First-principles data

GaN:Ca,Zr (16.7 and 16.7 cat%, respectively), layered hexagonal structure with the layers fixed flat, clamped to the wurtzite phase's (0001) plane at -2% biaxial strain, one quasi-random Ga32Ca8Zr8N48 cell | HSE06 on r2SCAN+rVV10 geometries (remark: not checked against measurements) | highest filled level relative to the wurtzite film's (aligned at the anions): -0.13 eV | lowest empty level relative to the wurtzite film's (aligned at the anions): -0.04 eV